First-principles data

When the band of the torsion of OH bonded to Si (one mode per cell) at the reacting site after the step O-H* + O-Hf(C5H5)(NMe2)2* → (O)2Hf(C5H5)(NMe2)* + HNMe2 (earlier: HfCp(NMe2)3 binds at O-H and loses NMe2 as HNMe2) on amorphous SiO2 surface model (OH coverage = 4.1 nm⁻²) (computational cell 1.5 nm² in area) is calculated with r2SCAN+rVV10 (remark: not checked against measurements; one small patch, and a learned potential made the glass; the product may have lower forms), the infrared intensity (per cell, field normal to the surface) is 14 km/mol.